Compound; Space group; Theory; Formation energy referenced to the Cm phases of AgZnInS3 and AgZnInSe3 [meV per atom]
AgZnInSeS2; #1; r2SCANh; 3.813